First-principles data

Crystal; Symmetry; Method; Result
SnAu2Pd2; No. 74; r2SCAN meta-GGA; "Pd 4d orbital occupancy per atom 9.4; occupied Pd 4d band center relative to the Fermi level -2.81 eV; Au 5d orbital occupancy per atom 9.7; occupied Au 5d band center relative to the Fermi level -4.41 eV; Sn 5s orbital occupancy per atom 1.5; occupied Sn 5s band center relative to the Fermi level -7.75 eV"
HgSr2I4; No. 166; r2SCAN+rVV10; "Hg 5d orbital occupancy per atom 10; occupied Hg 5d band center relative to the valence band maximum -3.94 eV; I 5p orbital occupancy per atom 5.7; occupied I 5p band center relative to the valence band maximum -1.73 eV"
La(CN2)Cl; P21/m; r2SCAN meta-GGA; "La 5d orbital occupancy per atom 1.2; occupied La 5d band center relative to the valence band maximum -3.26 eV; La 4f orbital occupancy per atom 0.2; occupied La 4f band center relative to the valence band maximum -1.97 eV; C 2p orbital occupancy per atom 1.9; occupied C 2p band center relative to the valence band maximum -4.52 eV"
SnFe3Zr2; No. 194; r2SCAN meta-GGA; "Sn 5p orbital occupancy per atom 3.3; occupied Sn 5p band center relative to the Fermi level -3.44 eV"
AuTa2S6; C2/m; r2SCAN+rVV10; "Au 5d orbital occupancy per atom 9.1; occupied Au 5d band center relative to the Fermi level -5.77 eV; Ta 5d orbital occupancy per atom 3.7; S 3p orbital occupancy per atom 4.4; occupied S 3p band center relative to the Fermi level -3.89 eV"
SnIn2Mg; No. 123; r2SCAN meta-GGA; "In 5s orbital occupancy per atom 1.3; occupied In 5s band center relative to the Fermi level -4.91 eV; In 5p orbital occupancy per atom 2.1; occupied In 5p band center relative to the Fermi level -3.70 eV; Sn 5s orbital occupancy per atom 1.6; occupied Sn 5s band center relative to the Fermi level -6.75 eV"
Li3AlSiO5; Pna21; r2SCAN meta-GGA; "Al 3p orbital occupancy per atom 0.7; occupied Al 3p band center relative to the valence band maximum -3.79 eV; Si 3p orbital occupancy per atom 0.9; occupied Si 3p band center relative to the valence band maximum -3.69 eV; O 2p orbital occupancy per atom 5.3; occupied O 2p band center relative to the valence band maximum -2.26 eV"
Rh3InCa2O8; No. 160; r2SCAN meta-GGA; "In 5s orbital occupancy per atom 0.7; occupied In 5s band center relative to the valence band maximum -6.13 eV; In 5p orbital occupancy per atom 0.7; occupied In 5p band center relative to the valence band maximum -5.02 eV; Rh 4d orbital occupancy per atom 7.3; occupied Rh 4d band center relative to the valence band maximum -2.53 eV"